{"formula": "trigonal Al2 C4 Nb3 Ti3", "sg": "P-3m1", "case": "+2% biaxial (0001) strain at constant perpendicular cell length", "xc": "r2SCAN meta-GGA", "density of electronic states g(E) within roughly 0.4 eV on either side of the Fermi level [states/eV per atom]": 0.317, "energy difference ΔE with respect to the unstrained lattice [meV per atom]": 14.50, "average in-plane stress (tensile positive) [GPa]": 8.750}